Calculated properties

Calculations on a cluster of 6 iron atoms on a silanized, (101)-oriented α-cristobalite SiO2 substrate with 2.4 trimethylsilyloxy and 2.4 OH groups per square nanometre (lowest in energy among the heaped or upright isomers) with r2SCAN+rVV10 (remark: may include a change of the surface itself; an atom lies within the surface) yield a closest Fe···Fe contact within the cluster of 2.30 Å, a shortest bond length to surface H of 2.09 Å, a net Bader charge of the cluster of 0.29 e, a μ_spin(cluster), Hirshfeld of 19.5 μB and an adhesion energy relative to the free cluster frozen in its supported geometry (positive = bound) of 1.34 eV.

With r2SCAN+rVV10, we obtain for Fe_6 adsorbed on pristine CoSi2(111) with an outermost Si-Co-Si trilayer (energetically best arrangement flat on the substrate) (remark: the flat form isn't level) a closest Fe···Fe contact within the cluster of 2.41 Å, a shortest bond length to surface Si of 2.26 Å, a net Bader charge of the cluster of 0.65 e, a μ_spin(cluster), Hirshfeld of 14.9 μB and an adhesion energy relative to the free cluster frozen in its supported geometry (positive = bound) of 20.16 eV.

With r2SCAN+rVV10, we obtain for a 3-atom Fe cluster on monolayer MoSe2 (lowest heaped or upright form) a closest Fe···Fe contact within the cluster of 2.24 Å, a shortest bond length to surface Se of 2.29 Å, a net Bader charge of the cluster of 0.79 e, a μ_spin(cluster), Hirshfeld of 8.6 μB and an adhesion energy relative to the free cluster frozen in its supported geometry (positive = bound) of 2.33 eV.